First-principles data

crystal  symmetry  case  functional  remark  result
W vacancy on the Si/W-terminated (110) surface of C11b WSi2  -  unreconstructed surface  r2SCAN  this method missed its lab check on pure metals' adatoms; this ideal face wouldn't be stable in equilibrium  migration barrier (along [-110]) 1.97 eV
amorphous oxide with a metal composition of In:Ga:Zn = 2:1:2  -  O atom (bonded to 4 In; 3.37 Å from the defect) at an O vacancy (charge +2; the missing O was bonded to 3 In; nearest metals In at 2.3 Å, In at 2.4 Å, In at 2.5 Å, Zn at 3.2 Å and In at 3.4 Å)  r2SCAN  such values missed their lab check; a learned potential made the glass; includes a lasting rearrangement of the glass  quadrupole coupling C_Q of ¹⁷O -2.17 MHz; field-gradient asymmetry η 0.65
AlN(0001) (initially 0.75 ML OH + 0.25 ML H2O filling the Al top sites) with 9.0 Br atoms per nm² in place of OH  -  1.00 nm² surface cell  HSE06//r2SCAN+rVV10  a rebuilt layer, which a real surface needn't reach; the polar slab has an unscreened field; the starting surface has a lower form  shift of the vacuum level from the unmodified surface (against the potential deep in the slab) 1.88 eV
amorphous Ga-Zn oxide (Ga:Zn = 2:1)  -  Ga atom (bonded to 4 O at 1.82 to 1.93 Å), defect-free, quenched sample 4  HSE06 on r2SCAN geometries  such values missed their lab check; a learned potential made the glass  quadrupole coupling C_Q of ⁷¹Ga -24.1 MHz
Ga2O3 in the amorphous state  -  Ga atom (neighbours O at 1.85, 1.85 and 1.89 Å; H at 1.57 Å; nearest metal Ga at 2.97 Å; 1.57 Å from the defect) at interstitial H (charge -1; as H on metal; nearest metals Ga at 1.6 Å, Ga at 1.8 Å, Ga at 2.8 Å, Ga at 2.8 Å and Ga at 3.0 Å)  LAK ΔSCF on r2SCAN geometries  not checked against measurements; a learned potential made the glass; usually not the lowest form at this charge; includes a lasting rearrangement of the glass; without the cell's charged background, about 0.2 eV higher per unit of positive charge  core-level Ga 2p binding-energy shift (relative to its element's mean in the defect-free film) -0.13 eV
aqueous cleavage of the Ge-O bond of Ge(GeH3)3-OGeH3 (a cluster model of germanium's native oxide) by acid hydrolysis with H3O⁺  -  3 added explicit waters, c(etchant) = 1 mol/L, along the associative path  PBE0-D3(BJ)/SMD//B3LYP-D4  this method missed its lab check; the change with temperature is unreliable; rough, as its top isn't a saddle  log10 of the Eyring rate per bond in s⁻¹ (80 °C, 1 mol/L of etchant) 5.7; log10 of the Eyring rate per bond in s⁻¹ (160 °C, 1 mol/L of etchant) 5.4
rutile SnO2  -  vanadium atom occupying a Sn lattice site, q = +1  PBEsol (partly with r2SCAN force constants) + T-matrix  not checked against measurements; the defect's scattering is probably a little low; a charged defect's resonance can depend on the cell's size; the change in the bonds probably reaches beyond the atoms calculated  lowest resonant phonon-scattering frequency (sharp or broad, from the scattering phase shifts) 1.8 THz
orthorhombic HfAu3  Pmmn, no. 59  with lattice parameters ordered a < b  r2SCAN + Boltzmann transport  this method missed its lab check  phonon-limited resistivity at 295 K (along a) 21.7 μΩ cm; phonon-limited resistivity at 295 K (along b) 14.4 μΩ cm; phonon-limited resistivity at 295 K (along c) 34.3 μΩ cm; phonon-limited resistivity at 295 K (averaged over directions) 20.8 μΩ cm